Calculated properties

ωB97X-D3(BJ) run on gas-phase reaction between IrCl₃ and SiCl₂ yielding the insertion product Ir(SiCl₃)Cl₂ finished: Ir-Cl distance (reacting bond in the first reactant) = 2.18 Å, Ir-Cl Mayer bond order (reacting bond in the first reactant) = 1.14, Hirshfeld charge on the Ir in the first reactant = 0.28 e